DFT results

Calculations on NaAsS2 in P21/c with r2SCAN with spin–orbit coupling yield an intrinsic σ/τ along the most conductive axis at 900 K of 0.0017 ×10¹⁸ per Ω m s, an undoped σ/τ along the second-best conducting axis at 900 K of 0.00060 ×10¹⁸ per Ω m s and an undoped conductivity-to-relaxation-time ratio in the third most conductive principal direction at 900 K of 0.00018 ×10¹⁸ per Ω m s.
With r2SCAN with spin–orbit coupling, we obtain for NbAs2 in C2/m (remark: The undoped crystal's own electrons and holes change the coefficient by 10 μV/K or more up to 10²⁰ per cm³ at 300 K, up to 10²¹ at 600 K and up to 10²¹ at 900 K, and the second set's often at heavier doping and lower temperature too. Those values, of which some even have their sign reversed, hang on the overlap, and on giving electrons and holes the same relaxation time. r2SCAN can close a real gap. HSE06 gives these bands no gap) an intrinsic σ/τ along the most conductive axis at 300 K of 30 ×10¹⁸ per Ω m s, an intrinsic σ/τ along the most conductive axis at 600 K of 39 ×10¹⁸ per Ω m s, an intrinsic σ/τ along the most conductive axis at 900 K of 51 ×10¹⁸ per Ω m s, an undoped σ/τ along the second-best conducting axis at 300 K of 20 ×10¹⁸ per Ω m s, an undoped σ/τ along the second-best conducting axis at 600 K of 27 ×10¹⁸ per Ω m s and an undoped σ/τ along the second-best conducting axis at 900 K of 35 ×10¹⁸ per Ω m s.
With HSE06 with spin–orbit coupling, we obtain for BaZnZr2N4 in Cmcm an intrinsic conductivity per unit relaxation time (σ/τ) at T = 900 K of 0.00090 ×10¹⁸ per Ω m s.
Calculations on Al2GeTe4 in No. 82 with r2SCAN with spin–orbit coupling (remark: The undoped crystal's own electrons and holes change the coefficient by 10 μV/K or more up to 10¹⁸ per cm³ at 600 K and up to 10¹⁹ at 900 K, and the second set's often at heavier doping and lower temperature too. Those values hang on the gap, and on giving electrons and holes the same relaxation time. r2SCAN usually makes a gap too narrow. HSE06 gives these bands a gap of 0.88 eV) yield an intrinsic conductivity per unit relaxation time (σ/τ) at T = 300 K of 2.5e-05 ×10¹⁸ per Ω m s, an intrinsic conductivity per unit relaxation time (σ/τ) at T = 600 K of 0.026 ×10¹⁸ per Ω m s and an intrinsic conductivity per unit relaxation time (σ/τ) at T = 900 K of 0.34 ×10¹⁸ per Ω m s.
Calculations on Ca4Te2SeS in No. 10 with r2SCAN with spin–orbit coupling yield an intrinsic σ/τ along the most conductive axis at 900 K of 0.00044 ×10¹⁸ per Ω m s, an undoped σ/τ along the second-best conducting axis at 900 K of 0.00043 ×10¹⁸ per Ω m s and an undoped conductivity-to-relaxation-time ratio in the third most conductive principal direction at 900 K of 0.00030 ×10¹⁸ per Ω m s.
With r2SCAN with spin–orbit coupling, we obtain for Zn2In2S5 in No. 160 (remark: The undoped crystal's own electrons and holes change the coefficient by 10 μV/K or more up to 10¹⁹ per cm³ at 600 K and up to 10¹⁹ at 900 K, and the second set's often at heavier doping and lower temperature too. Those values, of which some even have their sign reversed, hang on the gap, and on giving electrons and holes the same relaxation time. r2SCAN usually makes a gap too narrow. HSE06 gives these bands a gap of 0.85 eV) an intrinsic conductivity per unit relaxation time (σ/τ) at T = 300 K of 0.0014 ×10¹⁸ per Ω m s, an intrinsic conductivity per unit relaxation time (σ/τ) at T = 600 K of 0.12 ×10¹⁸ per Ω m s and an intrinsic conductivity per unit relaxation time (σ/τ) at T = 900 K of 0.60 ×10¹⁸ per Ω m s.
Calculations on Cu2GaBSe4 in I-4 with r2SCAN with spin–orbit coupling yield an undoped electrical conductivity over relaxation time along the a axis at 900 K of 0.0026 ×10¹⁸ per Ω m s and an intrinsic electrical conductivity in the c direction divided by the relaxation time at 900 K of 0.0026 ×10¹⁸ per Ω m s.
Calculations on skippenite (Bi2TeSe2) in R-3m with HSE06 with spin–orbit coupling yield an intrinsic conductivity per unit relaxation time (σ/τ) at T = 300 K of 0.034 ×10¹⁸ per Ω m s, an intrinsic conductivity per unit relaxation time (σ/τ) at T = 600 K of 0.66 ×10¹⁸ per Ω m s and an intrinsic conductivity per unit relaxation time (σ/τ) at T = 900 K of 2.2 ×10¹⁸ per Ω m s.